According to r²SCAN+rVV10, a top Mg atom (originally bonded to 5 O) carrying 2 Cl (the surface has 2 H on its O atoms) on clean MgO(100) (A = 1.41 nm² per surface cell) (remark: a state may be metastable) has a Mg Bader charge of 1.72 e, a sum of the Bader charges of the ligands of -1.69 e, a Δz of the Mg atom (positive outward) of 1.20 angstrom, a length of the shortest bond between Mg and a surface atom of 1.98 angstrom and a number of remaining Mg–surface bonds of 2. At the r²SCAN+rVV10 level, a top Mg atom (originally bonded to 5 Cl) carrying 1 OH (the surface has 1 Cl fewer) on MgCl2 surface with (10-14) orientation (A = 1.56 nm² per surface cell) shows a Mg Bader charge of 1.74 e, a sum of the Bader charges of the ligands of -0.88 e, a Δz of the Mg atom (positive outward) of -0.27 angstrom, a length of the shortest bond between Mg and a surface atom of 2.40 angstrom and a number of remaining Mg–surface bonds of 4. According to DFT (r2SCAN), interstitial Mg in Al7BN8 in Cm (an ordered alloy) (remark: may be far off, from a poor partition) has a Q_Bader(Mg), q = +2 of 1.69 e.